Calculated properties

At the PBE0-D3(BJ) level, the gas-phase reaction Mo(O)Me4 → Mo(O)Me3 + Me shows a r(Mo-C), leaving ligand, reactant geometry of 2.195 Å, a total Wiberg-Mayer bond order to the dissociating ligand of 0.76, a relaxed stretching force constant of the bond being broken of 180 N/m, a sum of Bader atomic charges over the leaving ligand in the reactant of -0.32 e and a bond snapping energy (electronic, unrelaxed fragments) of 254 kJ/mol.